DFT results

DFT (LDA) gives the (11-20) surface of CaScCu2Ge2 [P-3m1] (4.2 Å film) a work function φ of 3.98 eV.